Computed values

Ti3VC3N (R3m, rhombohedral), (11-20)-oriented surface, 4.5 Å film by MS-B86bl => WF 3.74 eV
beta-ThNa2F6, O on the F site (3-fold site), 1 in 18 by rMS-RPBEl (remark: doubtful: it includes the strain energy of another functional's geometry) => energy of substitution 3.65 eV
Zn2SeTe (I-42d), (110) surface, 6.2 Å film by PBEsol => specific surface energy 0.39 J/m^2
UAsTe (P4/nmm, tetragonal), Bi on the Te site, 1 in 8 by LDA+SOC => DOS near E_F (about ±0.4 eV) 1.913 states/eV per atom, total spin moment m_s of the cell 12.16 Bohr magnetons, max. atomic spin moment m_s 1.520 Bohr magnetons, maximum absolute local orbital moment 2.654 Bohr magnetons
PtSnGe (F-43m, cubic), neutral Ge-on-Sn antisite, 24-atom cell, from the pure elements by r2SCAN => formation enthalpy 0.28 eV
Co6SiGe2 (P-62m, hexagonal), Al on the Ge site, 1 in 6 by PBEsol (remark: doubtful) => total spin moment m_s of the cell 14.81 Bohr magnetons
Bi3Sr2 (Pnna, orthorhombic), neutral interstitial O, 40-atom cell by PBEsol => DOS near E_F (about ±0.4 eV) 0.351 states/eV per atom
MgNiF5 (C2/c), neutral Mg interstitial, 28-atom cell by r2SCAN (remark: not the ground state) => maximum atomic displacement in the host lattice 0.541 Å
AlSc2N3 (Pmmn, orthorhombic), Ga on the Sc site (site 2 of 2), 1 in 16 by LDA => calculated max. energy gap near E_F 0.431 eV, calculated ε(lowest unoccupied) − ε(highest occupied) 0.431 eV
Ac4Ag4O4SeS3 (I4mm) by HSE06 => crystal density 8.049 g/cc, mean nearest-neighbour distance 2.573 Å, a-axis length 5.929 Å, c-axis lattice parameter 18.53 Å, average distance between Ag and its 6 nearest neighbours 2.776 Å
ScRhPtSn (I-4m2), Fe substituting for Rh, 1 in 8 by PBEsol => DOS near E_F (about ±0.4 eV) 0.454 states/eV per atom
Fe6AlSi5 (Immm) by PBEsol => calculated bandgap energy 0.00 eV
Ga5InTe4S2 (Cm, monoclinic) by PET-OMAD-S+D3(BJ) (machine-learned potential) => Hill shear modulus 15.89 GPa, Hill Young's modulus E_H 39.95 GPa, VRH Poisson's ratio 0.257
AlIn3Sc2N6 (Cm, monoclinic), neutral Al-on-Sc antisite (site 1 of 2), 24-atom cell by N12-SX => calculated max. energy gap near E_F 2.424 eV, calculated ε(lowest unoccupied) − ε(highest occupied) 2.424 eV
HfZrTa2Te8 (P-3m1), I substituting for Te (site 1 of 4), 1 in 24 by r²SCAN+D3(BJ)-ATM => energy of substitution -0.39 eV
Co2Si3 (P-3m1, trigonal), (0001)-oriented surface, 13.9 Å film by HLE17 => DOS near E_F (about ±0.2 eV) 0.319 states/eV per atom, spin polarization near E_F 33.64 %, max. atomic spin moment m_s 0.591 Bohr magnetons
γ-TeO2, (100)-oriented surface, 6.4 Å film by SG4 => VBM depth below vacuum 6.34 eV
Ba2AgAuAs2 (P-6m2), (11-20) surface, 4.5 Å film by r²SCAN+SOC => CBM depth below vacuum 2.45 eV
La2Rh3PdSn2 (P3m1), Al substituting for Sn (next to 3 Pd and 3 Rh), 1 in 8 by OFR2 => DOS near E_F (about ±0.4 eV) 0.595 states/eV per atom
Mg2Pd4AuBi (R-3m), (11-20) surface, 9.1 Å film by HSE06 => calculated bandgap energy 0.00 eV
MgRb3H5 (I4/mcm, tetragonal) by DD-r²SCANH => calculated max. energy gap near E_F 5.757 eV, calculated ε(lowest unoccupied) − ε(highest occupied) 5.757 eV
Au2Mg2Ca (P4/mmm, tetragonal), neutral Ca vacancy defect, 30-atom cell, from the pure elements by r²SCAN+SOC (remark: doubtful: it includes the strain energy of another functional's geometry) => formation enthalpy 3.19 eV
Cd3CaO4 (P4/mmm, tetragonal), neutral Cd vacancy defect (site 2 of 2), 32-atom cell by PBEsol => DOS near E_F (about ±0.4 eV) 0.428 states/eV per atom
SnZr3 (Cmcm, orthorhombic), (001)-oriented surface, 10.3 Å film by PBEsol => DOS near E_F (about ±0.2 eV) 1.254 states/eV per atom
Au2Rb2SeTe (Amm2, orthorhombic), (010)-oriented surface, 10.5 Å film by PBEsol (remark: doubtful: the cells may differ in a second way, such as a distortion that only some of them made, so their differences needn't come from the stated change) => specific surface energy 0.15 J/m^2
InZnBa2 (I4/mmm, tetragonal) by PBEsol => B_0 26 GPa
La4P3Sb (Pmmm), Ge substituting for P (site 2 of 2), 1 in 12 by PBEsol => DOS near E_F (about ±0.4 eV) 0.353 states/eV per atom
Pt4HfS4Se6 (C2/m, monoclinic), sheet, 1 layer by optB88-vdW => VBM depth below vacuum 5.77 eV
AgScSrSe3 (Cmcm, orthorhombic) by PBEsol => enthalpy of formation -1.41 eV atom⁻¹
InN (F-43m, cubic), Y on the In site, 1 in 16 by HSE06 => calculated max. energy gap near E_F 0.838 eV, calculated ε(lowest unoccupied) − ε(highest occupied) 0.838 eV [expt.: undoped InN (zincblende, F-43m): band gap 0.61 eV (direct)]
rock-salt MnN, Pb on the Mn site, 1 in 16 by HSE06 (remark: not the ground state) => DOS near E_F (about ±0.4 eV) 0.210 states/eV per atom, spin polarization near E_F 95.90 %, max. atomic spin moment m_s 3.945 Bohr magnetons
ScPt4Al3 (R-3m), (11-20) surface, 10.7 Å film by HSE06 => WF 4.73 eV